Calculated properties

Crystal	Symmetry	Functional	Result
HfPdAl2	Cmcm	r2SCAN meta-GGA	real dielectric function ε1(633 nm) 0.93; Im(ε) at 633 nm 24
orthorhombic In2Mg5	Ibam	r2SCAN meta-GGA	L* value 91; a* coordinate in CIELAB color space 0.00; b* -2; chroma in the CIE L*a*b* colour space 2
monoclinic CuF6Ir	C2/c	r2SCAN meta-GGA	DOS effective mass md* of the conduction band 4.9 m_e; effective DOS Nc (T = 300 K) 2.7e+20 cm⁻³; spacing of the two lowest conduction bands in the spin channel of the CBM 0.10 eV; exchange splitting between the conduction band minima of the two spin channels 2.39 eV; mh* 8.9 m_e; valence-band density-of-states effective mass 13 m_e
tetragonal Cu4NiPd3	P4/mmm	r2SCAN meta-GGA	magnetic moment per atom 0.08 Bohr magnetons per atom